First-principles data

CsTaP2O8 in C2/m, neutral Cs vacancy, 48-atom cell, from the pure elements / r2SCAN+D3(BJ)-ATM / formation energy 6.97 eV
monoclinic Ta2NbCN2 in Cm, neutral C vacancy (VC) (next to 6 Ta), 36-site supercell, all Δμ = 0 relative to the elemental phases / r2SCAN+SOC (remark: doubtful: it includes the strain energy of another functional's geometry) / formation energy 2.05 eV
monoclinic SnGe5Si2 in Pm, neutral Si-on-Sn antisite (SiSn), 32-site supercell, all Δμ = 0 relative to the elemental phases / TPSS (remark: doubtful: it includes the strain energy of another functional's geometry) / formation energy -0.48 eV
D019 Mg3Y, neutral Mg-on-Y antisite (MgY), 24-atom supercell, Y-rich conditions / OFR2 (remark: doubtful: it includes the strain energy of another functional's geometry) / formation energy 0.94 eV
MnCoSi2 in P4/mmm, neutral Co-on-Mn antisite, 32-atom cell, from the pure elements / DFT (r2SCAN) / formation energy 0.16 eV
Al4PSb3 in R3m, neutral Sb vacancy (site 1 of 3), 32-atom cell, from the pure elements / LAK (remark: doubtful: it includes the strain energy of another functional's geometry) / formation energy 3.70 eV
rhombohedral Sc4Ru3Ga in R-3m, neutral Ru vacancy (VRu) (8-fold site), 32-site supercell, all Δμ = 0 relative to the elemental phases / hybrid DFT (HSE06) (remark: doubtful: it includes the strain energy of another functional's geometry) / formation energy 2.08 eV
monoclinic Cs2KCdF6 in C2/m, neutral F vacancy (VF) (4-fold site), 30-site supercell, all Δμ = 0 relative to the elemental phases / hybrid DFT (HSE06) (remark: doubtful: it includes the strain energy of another functional's geometry) / formation energy -0.44 eV